| Formula | Space group | System | Theory | Remark | Result |
|---|---|---|---|---|---|
| wurtzite AlN | #186 | Al-on-N antisite (AlN), net charge +2 e | r²SCAN | such values missed their lab check | initial-state N 1s binding-energy shift from the perfect crystal (one atom 2.5 Å from the defect's centre, the lower in value of 2 sorts there) 2.13 eV; initial-state N 1s binding-energy shift from the perfect crystal (one atom 2.5 Å from the defect's centre, the higher in value of 2 sorts there) 2.22 eV; initial-state N 1s binding-energy shift from the perfect crystal (mean over 2 atoms 3.1 Å from the defect's centre) 0.77 eV; initial-state N 1s binding-energy shift from the perfect crystal (one atom 3.2 Å from the defect's centre) 0.68 eV; initial-state N 1s binding-energy shift from the perfect crystal (one atom 3.3 Å from the defect's centre) 1.01 eV; initial-state N 1s binding-energy shift from the perfect crystal (one atom 3.4 Å from the defect's centre) 0.98 eV |
| beta-Si3N4 | P63/m | interstitial C, charge +4 | r²SCAN | such values missed their lab check | initial-state N 1s binding-energy shift from the perfect crystal (mean over 2 atoms 3.0 Å from the defect's centre, the lower in value of 2 sorts there) 2.08 eV; initial-state N 1s binding-energy shift from the perfect crystal (mean over 2 atoms 3.0 Å from the defect's centre, the higher in value of 2 sorts there) 2.26 eV |
| wurtzite GaN | - | F–O complex (Fᵢ–O(N)), net charge 0 e | r²SCAN | such values missed their lab check | initial-state N 1s binding-energy shift from the perfect crystal (mean over 2 atoms 2.7 Å from the defect's centre) -0.18 eV; initial-state N 1s binding-energy shift from the perfect crystal (mean over 2 atoms 3.0 Å from the defect's centre) -0.27 eV; initial-state N 1s binding-energy shift from the perfect crystal (one atom 3.4 Å from the defect's centre) 0.33 eV; initial-state N 1s binding-energy shift from the perfect crystal (one atom 3.8 Å from the defect's centre) -0.18 eV; initial-state N 1s binding-energy shift from the perfect crystal (one atom 3.9 Å from the defect's centre) -0.10 eV |
| Si₂N₂O | #36 | O–N complex (ON–NO), net charge 0 e | r²SCAN | such values missed their lab check | initial-state N 1s binding-energy shift from the perfect crystal (one atom 1.4 Å from the defect's centre) -2.04 eV; initial-state O 1s binding-energy shift from the perfect crystal (one atom 1.4 Å from the defect's centre) 2.04 eV; initial-state N 1s binding-energy shift from the perfect crystal (one atom 2.4 Å from the defect's centre) -0.02 eV; initial-state N 1s binding-energy shift from the perfect crystal (one atom 2.5 Å from the defect's centre) 0.04 eV; initial-state O 1s binding-energy shift from the perfect crystal (one atom 2.6 Å from the defect's centre) 0.24 eV; initial-state N 1s binding-energy shift from the perfect crystal (one atom 2.8 Å from the defect's centre) 0.22 eV |